Computed values

At the EDIP (force field) level, 33R-SiC [R3m] (-3% uniaxial strain along [1-100]) shows an energy relative to the unstrained cell of 11.53 meV/atom and a uniaxial stress, positive in tension of -11.84 GPa.

At the PET-OMAD-S+D3(BJ) (machine-learned potential) level, tetragonal zinc phosphide (+2% (100) biaxial strain, out-of-plane dimension fixed) shows an energy relative to the unstrained cell of 7.943 meV/atom and a mean in-plane stress, positive in tension of 3.531 GPa.

At the MACE-MPA-0 (machine-learned potential) level, TiAl3O6 [R3] (+1.5% biaxial strain in the (0001) plane) shows an energy relative to the unstrained cell of 6.104 meV/atom and a mean in-plane stress, positive in tension of 6.975 GPa.

According to PET-MAD-S 1.6 (machine-learned potential), matlockite-type CaFCl (+3.6% (100) biaxial strain, out-of-plane dimension fixed) has an energy relative to the unstrained cell of 14.49 meV/atom and a mean in-plane stress, positive in tension of 3.421 GPa.

At the PBEsol level, YSc4AlN6 [#6] (under +2.4% shear between [001] and [010]) shows an energy relative to the unstrained cell of 2.900 meV/atom and a shear stress of 3.418 GPa.

According to PET-OMat-S (machine-learned potential), Zr3Al3C5 [#194] (biaxially strained by -1.5% in the (10-10) plane) has an energy relative to the unstrained cell of 7.258 meV/atom and a mean in-plane stress, positive in tension of -6.469 GPa.

According to r2SCAN, CaSO4 [F-43m] (-2% uniaxial strain along [111]) has an energy relative to the unstrained cell of 0.733 meV/atom and a uniaxial stress, positive in tension of -0.440 GPa.

According to SevenNet-0 (machine-learned potential), a nanosheet of WReS4 (+1% in-plane biaxial strain) has an energy relative to the unstrained cell of 2.626 meV/atom and a mean in-plane stress, positive in tension of 1.407 N/m.

According to PBEsol, BaSrZr2O6 [#25] (uniaxial strain ∥ [001]: +3%) has an energy relative to the unstrained cell of 6.680 meV/atom and a uniaxial stress, positive in tension of 4.269 GPa.

At the PET-MAD-S 1.6 (machine-learned potential) level, Hf3CN2 [#164] (biaxially strained by -1.6% in the (0001) plane) shows an energy relative to the unstrained cell of 8.162 meV/atom and a mean in-plane stress, positive in tension of -6.977 GPa.

At the PET-OMat-S (machine-learned potential) level, α-Ga2O3 [R-3c] (-2% biaxial strain in the (0001) plane) shows an energy relative to the unstrained cell of 10.86 meV/atom and a mean in-plane stress, positive in tension of -8.635 GPa.

According to GFN1-xTB (tight binding), SnSi7 [#215] (biaxially strained by -0.5% in the (001) plane) has an energy relative to the unstrained cell of 0.424 meV/atom and a mean in-plane stress, positive in tension of -0.602 GPa.

According to PBEsol, AlGa3P4 [P-43m] (-3% biaxial strain in the (001) plane) has an energy relative to the unstrained cell of 16.92 meV/atom and a mean in-plane stress, positive in tension of -4.533 GPa.

At the PET-OMat-S+D3(BJ) (machine-learned potential) level, lisitsynite (KBSi2O6) (uniaxial strain ∥ [001]: -1.5%) shows an energy relative to the unstrained cell of 1.170 meV/atom and a uniaxial stress, positive in tension of -2.032 GPa.

At the PBEsol level, InGa2P3 [Imm2] (+1% biaxial strain in the (001) plane) shows an energy relative to the unstrained cell of 1.510 meV/atom and a mean in-plane stress, positive in tension of 1.165 GPa.

According to SevenNet-0+D3(BJ) (machine-learned potential), Sn2HfGeSi2N8 [#8] (+1.6% uniaxial deformation along [001], cell otherwise fixed) has an energy relative to the unstrained cell of 3.041 meV/atom and a uniaxial stress, positive in tension of 5.391 GPa.

According to rigid-ion Morse (force field), Mg2ZnO3 [Immm] (+1% biaxial strain in the (010) plane) has an energy relative to the unstrained cell of 1.863 meV/atom and a mean in-plane stress, positive in tension of 3.097 GPa.

At the r2SCAN level, GeSi2 [#164] (biaxially strained by +3.6% in the (0001) plane) shows an energy relative to the unstrained cell of 34.02 meV/atom and a mean in-plane stress, positive in tension of 6.730 GPa.

According to LDA, TiSiC2 [P3m1] (+2% biaxial strain in the (0001) plane, other dimensions held) has an energy relative to the unstrained cell of 12.76 meV/atom and a mean in-plane stress, positive in tension of 8.536 GPa.

According to CHGNet 0.3.0 (machine-learned potential), La3FeAl2O9 [#164] (under +1.8% shear between [1-100] and [11-20]) has an energy relative to the unstrained cell of -1.009 meV/atom and a shear stress of 1.447 GPa.

At the SevenNet-0 (machine-learned potential) level, C40 vanadium disilicide (-2.4% uniaxial deformation along [11-20], cell otherwise fixed) shows an energy relative to the unstrained cell of 5.953 meV/atom and a uniaxial stress, positive in tension of -6.561 GPa.

At the PET-OMat-S (machine-learned potential) level, Ba2LaNbO6 [#12] (+1.5% (010) biaxial strain, out-of-plane dimension fixed) shows an energy relative to the unstrained cell of 6.229 meV/atom and a mean in-plane stress, positive in tension of 3.827 GPa.

According to PET-OMAD-S (machine-learned potential), GeSiN2O [#4] (biaxially strained by +1.5% in the (100) plane) has an energy relative to the unstrained cell of 4.046 meV/atom and a mean in-plane stress, positive in tension of 3.281 GPa.

According to PBE, W2MoO9 [#65] (+2% (010) biaxial strain, out-of-plane dimension fixed) has an energy relative to the unstrained cell of 16.97 meV/atom and a mean in-plane stress, positive in tension of 8.722 GPa.